Computed values

a-As36Se64 (at.%) | r2SCAN+rVV10 (remark: a learned potential made the glass) | electronic dielectric constant: 7.88 | static dielectric constant: 10.6
a-P13Se24S63 (at.%) | r2SCAN+rVV10 (remark: a learned potential made the glass) | electronic dielectric constant: 5.13 | static dielectric constant: 6.19
a-Si0.76B0.24O1.144N0.49 | r2SCAN+rVV10 (remark: a learned potential made the glass) | electronic dielectric constant: 2.64 | static dielectric constant: 4.79
a-Ge27Se73 (at.%) | r2SCAN+rVV10 (remark: a learned potential made the glass) | electronic dielectric constant: 5.88 | static dielectric constant: 7.63
amorphous Zr59Y35Ti6 oxide | r2SCAN+rVV10 (remark: a learned potential made the glass) | electronic dielectric constant: 4.43 | static dielectric constant: 23.5
a-Hf0.7Sc0.18Al0.12O0.74N0.74 | r2SCAN+rVV10 (remark: a learned potential made the glass) | electronic dielectric constant: 5.78 | static dielectric constant: 25.6
amorphous Hf34Al31Si29La6 oxynitride with 13% N | r2SCAN+rVV10 (remark: a learned potential made the glass) | electronic dielectric constant: 3.48 | static dielectric constant: 12.2
amorphous Hf57Al31Si6Ti6 oxide | r2SCAN+rVV10 (remark: a learned potential made the glass) | electronic dielectric constant: 3.90 | static dielectric constant: 16.0
a-In10Ge38Se52 (at.%) | r2SCAN+rVV10 (remark: a learned potential made the glass) | electronic dielectric constant: 12.0 | static dielectric constant: 25.2
a-(SnO2)0.6(ZnO)0.4 | r2SCAN+rVV10 (remark: a learned potential made the glass) | electronic dielectric constant: 4.32 | static dielectric constant: 15.3
amorphous Si79Sr16Mg5 oxynitride with 54% N | r2SCAN+rVV10 (remark: a learned potential made the glass) | electronic dielectric constant: 3.21 | static dielectric constant: 8.78
amorphous Si67Al33 oxynitride with 38% N | r2SCAN+rVV10 (remark: a learned potential made the glass) | electronic dielectric constant: 3.05 | static dielectric constant: 6.89